{"formula": "orthorhombic Pt2Cu3Au3", "sg": "Immm, #71", "xc": "DFT-r2SCAN", "lightness (L*)": 84, "a* (CIELAB colour)": -1, "b* (CIELAB color)": 6, "metric chroma C*_ab": 6}
{"formula": "orthorhombic Rb2NpO4(O2)", "sg": "Immm, #71", "xc": "DFT-r2SCAN", "b-axis hole effective mass [m0]": 12, "hole eff. mass (a direction) [m0]": 16}